Calculated properties

[GGA-PBEsol] Hf5C4N [C2/m, monoclinic], neutral interstitial O atom, relative to the pure elements, supercell of 30 atoms: energy of formation = 1.21 eV